Computed values

Crystal; Symmetry; Theory; Volume per atom [A^3/atom]
Cd6STe5; Cm, monoclinic; DFT-PBE; 34.4
ordered Cd0.5Zn0.5Se; P-4m2, tetragonal; PBE+D3; 25.3